Computed values

Compound, Symmetry, Case, Method, Remark, Result, observed
CuHg2InSe4, Cm, -, r2SCAN+rVV10, -, "MFP below which phonons contribute 50% of κ_lat at room temperature (r²SCAN, BTE) 4.8 nm; four-phonon contribution to the total scattering rate of heat-carrying phonons at room temperature (BTE, r2SCAN) 34.4 %", -
FeS2O6, P-1, -, r2SCAN+U, -, V/N 14.4 A^3/atom, -
Zr2TiC3, P-3m1, -, DFT (r2SCAN), -, V/N 12.1 A^3/atom, -
magnesium orthogermanate (Mg2GeO4), #74, -, Boltzmann equation in r2SCAN, -, "fraction of the phonon thermal conductivity carried by interband tunneling at room temperature (r2SCAN BTE) 3.82 %; κL anisotropy (max/min) at room temperature from the r²SCAN phonon BTE 1.21; lattice contribution to the thermal conductivity along the least conducting axis at room temperature, calculated by solving the BTE with the r²SCAN functional 19.07 W/m-K; r2SCAN BTE mode-averaged phonon linewidth normalized by frequency at room temperature 1.01 %; r2SCAN direction-averaged lattice thermal conductivity κL at room temperature 20.5 W/m-K", -
dicesium disulfide (Cs2S2), #71, -, hybrid DFT (HSE06), -, computed bandgap 2.70 eV, -
Nb4CN3, Pm-3m, -, DFT (r2SCAN), -, shear modulus of elasticity 160 GPa; E-modulus 411 GPa, -
Ca2GePt2, #15, -, "the bands' velocities (r2SCAN, with PBEsol's spin-orbit correction)", -, "unscreened free-carrier plasma energy (r2SCAN meta-GGA, any SOC correction included) 3.20 eV", -
BiSc4Te3, #160, -, r2SCAN+rVV10, -, magnetic moment 0.00 μ_B/atom, -
MnSb3, #204, -, r2SCAN+DMFT at 600 K with a fixed double counting, -, relative change in resistivity for a tenfold reduction in the assumed scattering rate 5 %; DMFT power factor in the paramagnetic state at 600 K 2.0 μW/(cm K²); electronic thermal conductivity κe in the paramagnetic state at 600 K from DMFT 6.6 W/m-K, -
BaO9Si3Ti, #188, temperature: 300, hybrid DFT (HSE06), -, "lattice part of the thermal conductivity parallel to c at room temperature (Boltzmann transport theory, HSE06 hybrid DFT) 4.38 W/m-K", -
Hf3N3Zr, #217, -, DFT (r2SCAN), the magnetic order is undecided, largest site-resolved magnetic moment 0.12 μ_B; magnetisation μ0M 0.06 T; abs(P(EF)) 12 %, -
Hg4MgTe5, #119, -, DFT (r2SCAN), -, formation energy from the elements -0.37 eV atom⁻¹, -
nickel sulfate (NiSO4), #62, temperature: 300, Boltzmann equation in the hybrid HSE06, without scattering by spins, "average κL at room temperature (HSE06, BTE) 2.26 W/m-K; lattice contribution to the thermal conductivity at room temperature, minimized over direction (Boltzmann equation, HSE06 hybrid functional) 1.90 W/m-K; anisotropy factor κ_lat(max)/κ_lat(min) at room temperature from the BTE with the HSE06 hybrid functional 1.49", -
LiSb4Se7, #164, gap: HSE06, "r2SCAN+rVV10, with independent particles", -, film thickness required to reach an optical density of 3 at 193 nm 63 nm; optical constant n of the film at a wavelength of 193 nm 0.84; thin-film extinction coefficient (k) at λ = 193 nm 1.83, -
Rb3Ag2F6, C2/c, -, "r2SCAN with the gap of HSE06, with independent particles", -, thin-film extinction coefficient (k) at λ = 365 nm 0.01; optical constant n of the film at a wavelength of 365 nm 1.61, -
GaAlSb2, R3m, temperature: 300, DFT (PBEsol), -, "lattice thermal conductivity along the most conductive direction at room temperature from the Boltzmann transport equation with PBEsol 32.15 W/m-K; average lattice thermal conductivity of the isotopically pure crystal at room temperature (BTE, PBEsol) 31.90 W/m-K; PBEsol-BTE ratio of four-phonon to total scattering for heat-transporting modes at room temperature 24.3 %; mean free path at which the normalised cumulative κph reaches 0.5 at room temperature in PBEsol BTE calculations 745.6 nm; κL along a at room temperature (PBEsol, phonon BTE) 32.15 W/m-K; κph,b (300 K, PBEsol BTE) 32.15 W/m-K", -
kesterite CZTSe, #82, -, HSE06 with spin-orbit coupling, -, computed bandgap 0.73 eV, band gap 1.0 eV (direct)
Te3Y4Zn, #63, -, r2SCAN+rVV10, -, shear modulus of elasticity 34 GPa; E-modulus 87 GPa, -
NTa2Zr, #139, spin-orbit: if heavy, "the Boltzmann equation for a metal (r2SCAN, scaled by Ziman's formula, with PBEsol's spin-orbit correction)", -, "resistivity due to phonon scattering at 77 K, calculated with Ziman's formula 3.97 micro-ohm cm", -
SrAu9Zn3, C2/m, -, "Meep, on r2SCAN", -, wire-grid PER at 365 nm 17.1 dB; 365 nm transmittance as a wire-grid polarizer 61 %, -
Al2GeO4(OH)2, C2/c, -, DFT (r2SCAN), -, magnetic moment 0.00 μ_B/atom, -
Nb2B3, Cmcm, -, G₀W₀@r2SCAN, -, τe at 2 eV (G₀W₀) 12.5 fs; G0W0 electron inelastic mean free path at 2 eV 6.8 nm; G0W0 electron inelastic mean free path at 5 eV 1.1 nm; G0W0 hole lifetime at 2 eV 14.6 fs; G0W0 hole inelastic mean free path at 2 eV 5.3 nm, -
scheelite-type barium tungstate, #88, -, "r2SCAN with the gap of HSE06, with independent particles", -, largest principal refractive index at 450 nm 1.94, -
GeLi2PbS4, #121, "temperature: 600, bands: hse06, carriers: holes, doping: 19", perturbation theory (r2SCAN), -, electronic dielectric constant supplied to AMSET 6.8, -